Mg2CdHgZn2Te6 [No. 3], (001) in-plane biaxial strain of -1.2% / PET-OMat-S (machine-learned potential) / lowest optical phonon at the zone centre (negative if imaginary): 13.39 cm⁻¹
Cu3AsS4 [No. 215], +2% uniaxial deformation along [110] / PET-OMat-S (machine-learned potential) / lowest optical phonon at the zone centre (negative if imaginary): 74.32 cm⁻¹
Mg2Cd2ZnTe5 [No. 160] / PET-OMat-S (machine-learned potential) / lowest optical phonon at the zone centre (negative if imaginary): 20.05 cm⁻¹
ZrIrCoAl [No. 216], (001) in-plane biaxial strain of +2.4% / HSE / lowest optical phonon at the zone centre (negative if imaginary): 148.4 cm⁻¹